Computed values

HfZrV2Si2Ge2 [Pmm2], -2.25% strain applied along the [001] axis / PBEsol / D(E) averaged from about 0.4 eV below to about 0.4 eV above EF: 0.785 states/eV per atom / tension-positive uniaxial stress: -0.898 GPa
ordered Hf0.25Ti0.75Si2 [Pmm2] / PBE+SOC / D(E) averaged from about 0.4 eV below to about 0.4 eV above EF: 0.269 states/eV per atom
Ti2Ni [Fd-3m], at 4.5 GPa / AM05 (remark: doubtful: the average over energy may be far from the value at the Fermi level itself, and can even change the other way) / D(E) averaged from about 0.4 eV below to about 0.4 eV above EF: 1.451 states/eV per atom
Ga6N5P [P3m1] / MS2 / D(E) averaged from about 0.4 eV below to about 0.4 eV above EF: 0.038 states/eV per atom
W2Re2S4TeSe3 [Pm] / LDA / D(E) averaged from about 0.4 eV below to about 0.4 eV above EF: 0.393 states/eV per atom
EuYRu4Al6 [P6/mmm] / PBEsol / D(E) averaged from about 0.4 eV below to about 0.4 eV above EF: 1.075 states/eV per atom / spin polarization near the Fermi level: 25.60 % / largest atomic spin magnetic moment: 6.423 μ_B
HfW5N6 [P-31m] / r²SCAN / D(E) averaged from about 0.4 eV below to about 0.4 eV above EF: 0.409 states/eV per atom
Ca2InGe [Fmmm], on the lattice of Ca2CdGe / PBE+D3 / D(E) averaged from about 0.4 eV below to about 0.4 eV above EF: 0.450 states/eV per atom
ordered Zr0.5Ti0.5N [Cm] / PBEsol / D(E) averaged from about 0.4 eV below to about 0.4 eV above EF: 0.379 states/eV per atom / total energy with respect to the C2/m-ordered phase: 9.415 meV atom⁻¹
barium lead niobium oxide (BaPbNb2O6) [P4/mmm], P4/mmm ordering, 67% unlike pairs / r²SCAN / D(E) averaged from about 0.4 eV below to about 0.4 eV above EF: 0.287 states/eV per atom / total energy with respect to the Fm-3m-ordered phase: 2.254 meV atom⁻¹
Ga3Al3N4Sb2 [P3m1], P = 8 GPa / LDA / D(E) averaged from about 0.4 eV below to about 0.4 eV above EF: 0.217 states/eV per atom
nickel oxide (NiO), 2D sheet / WC / D(E) averaged from about 0.4 eV below to about 0.4 eV above EF: 0.851 states/eV per atom / spin polarization near the Fermi level: -38.56 % / largest atomic spin magnetic moment: 0.843 μ_B